Computed values

Formula, Case, Method, Remark, Result
reaction AlH(Cp)* → Al(Cp)* + H* on Al-terminated θ-CuAl2(001), -, optB88-vdW//rev-vdW-DF2, this method puts whole depositions too far uphill, reaction energy with each species adsorbed separately 0.23 eV
clean Si(001)-2×1, "reaction AsH3(g) → AsH2* + H* (dissociative adsorption; AsH2 goes to the Si atom and H to the Sb atom) at the two atoms of one dimer (bare Si and bare Sb), 2.36 nm² cell", HSE06-D3(BJ)//r2SCAN+rVV10, not checked against measurements; its electronic state is in doubt, "reaction energy relative to the separated reactants -0.89 eV; reaction energy relative to the separated reactants, product at the best site found -1.12 eV"
H-passivated Ge(100)-2×1 with each dimer atom bonded to one H, "reaction Ge-H* + SiH2Cl2 → Ge-SiH2Cl* + HCl, slab cell with a surface area of 1.28 nm²", ωB97M-V//r2SCAN+rVV10, not checked against measurements, E(adsorbed products) − E(separated reactants) 0.24 eV; reaction energy from the separated reactants to the separated products 0.51 eV; energy of desorption of the volatile product 0.27 eV
the reaction SiCl3* → SiCl2* + Cl* on W(110), -, RPBE//rev-vdW-DF2, not checked against measurements, reaction energy with each species adsorbed separately -0.55 eV
reaction Ni(Me-amd)2* + H* → Ni(Me-amd)* + HMe-amd* on Si-terminated NiSi2(111), "HMe-amd: N,N'-dimethylacetamidine, Me-amd: N,N'-dimethylacetamidinate", optB88-vdW//rev-vdW-DF2, this method puts whole depositions too far uphill, reaction energy with each species adsorbed separately -0.56 eV
the reaction SiHN(C(CH3)(NCH3))(CH3)* → Me-amd* + SiH* on Ru(10-15), "Me-amd: N,N'-dimethylacetamidinate", r2SCAN+rVV10//rev-vdW-DF2, not checked against measurements, reaction energy with each species adsorbed separately -0.73 eV
reaction NbH(Cp)* → Nb(Cp)* + H* on Si-terminated NbSi2(10-12), -, r2SCAN+rVV10//rev-vdW-DF2, this method puts whole depositions too far uphill, reaction energy with each species adsorbed separately -0.10 eV
acac ligand loss from Al(acac)I* to form AlI* + acac* on the Al/Ni-terminated (110) surface of NiAl, acac: acetylacetonate, r2SCAN+rVV10//rev-vdW-DF2, this method puts whole depositions too far uphill, reaction energy with each species adsorbed separately 1.10 eV